## grain boundary diffusion of Pt along the Σ5 (210)[001] symmetric tilt grain boundary in fcc Cu
r2SCAN results
remark: this method missed its lab check
excess energy of Pt on a substitutional site over the most favorable Pt configuration there: 0.00 eV
energy of the Pt–vacancy pair on the Cu lattice sites above the Pt ground-state configuration there: 0.48 eV
E(Pt interstitial or interstitialcy) − E(most stable Pt state there): 0.29 eV